Simulation summary

Compound & System & Functional & Remark & Result \\
\hline
atomic Cl adsorbed on TiN(111), with a full layer of O in the places of the next N & 1.08 adsorbates per nm² & vdW-DF2 & not checked against measurements; an idealized termination; a bond of the surface opens & E_ad (negative values indicate attraction to the surface) -3.91 eV; adsorption energy referenced to half a gas-phase Cl2 molecule -2.78 eV \\
amorphous In-Ga-Zn-O (In:Ga:Zn = 3:1:2) & O atom (bonded to 1 In and 3 Zn; 3.29 Å from the defect) at interstitial H (charge -1; as H on metal; nearest metals Ga at 1.6 Å, Zn at 2.1 Å, In at 3.1 Å, Zn at 3.2 Å and In at 3.3 Å) & LAK on r²SCAN geometries & such values missed their lab check; a learned potential made the glass; usually not the lowest form at this charge; includes a lasting rearrangement of the glass & ¹⁷O quadrupole coupling C_Q (eQV_zz/h) -1.25 MHz \\
amorphous In-Ga-Zn-O (In:Ga:Zn = 1:1:2) & Zn atom (bonded to 4 O at 1.90 to 2.03 Å) (the lower in coupling of 2 such), quenched, defect-free, sample ID 1 & r²SCAN with semicore states & such values missed their lab check; a learned potential made the glass; the sign means little, as η is near 1 & nuclear quadrupole coupling constant C_Q of ⁶⁷Zn 14.2 MHz \\
Re on Mo's site beside an adatom of H in free-standing monolayer 2H-MoTe2 & - & r²SCAN+rVV10 & the same atoms are lower as another defect; not checked against measurements & pairing energy (isolated defects minus complex) for neutral defects 0.25 eV \\